Zn at a substitutional site (Zn<sub>Si</sub>) in diamond cubic silicon (charge -1, spin 1/2, about Cs symmetry, nucleus: Si with 4 Si at 2.35 to 2.36 Å, 3.8 Å from the atom with the most spin) was studied in r2SCAN on HSE06 geometries (remark: the isotropic part lacks core polarization), where its isotropic hyperfine constant a(²⁹Si) equals -16.4 MHz and its silicon-29 dipolar hyperfine coupling constant (A∥ − A<sub>iso</sub>)/2 equals -4.28 MHz.